Compound  Space group  Functional  Minimum optical phonon frequency ω_min at the Γ point (imaginary modes negative) [cm⁻¹]
Ni2CuAl4  C2/m  PET-OMat-S (machine-learned potential)  116.9
Cd2Hg2STe3  P3m1  Stillinger-Weber (force field)  30.49
GePtS3Se  Pm  rev-vdW-DF2  113.9
FePt2Co  Pmmm  rVV10  76.73
MgSn2S2Se  I4mm  PET-OMAD-S (machine-learned potential)  -65.55
CaLa2CoO6  R-3  DFT-r2SCAN  105.2
Ca2ZrBiO6  P2_1/c  SevenNet-l3i5 (machine-learned potential)  -26.87
Co5Ni2Si2Ge2  P3m1  PET-OMat-S (machine-learned potential)  75.61